PBEsol ΔSCF on r2SCAN geometries predicts that substitutional As on the N site neighboring substitutional Be on the Ga site (AsN–BeGa) in wurtzite GaN [P63mc] (charge -1, atom: Be with 3 N at 1.78 Å and 1 As at 2.12 Å, part of the defect) (remark: such values missed their lab check, which had only other elements) has a ΔE_B(Be 1s) relative to Be_Ga (q = -1) of -0.49 eV.